r2SCAN on r2SCAN+rVV10 geometries gives 2H-MoTe2 (P63/mmc) with Nb on 2% of the Mo sites (2.6×10²⁰ cm⁻³) (bulk layered crystal, periodic array of neutral dopants, at the undoped r2SCAN+rVV10 lattice, no spin-orbit coupling) (remark: not checked against measurements) a number of free holes per dopant atom of 1.
LAK on r2SCAN geometries gives GaP (F-43m) with Cd on 1.56% of the Ga sites (3.9×10²⁰ cm⁻³) (periodic array of neutral dopants, at the undoped r2SCAN lattice, no spin-orbit coupling) (remark: not checked against measurements) a number of free holes per dopant atom of 1.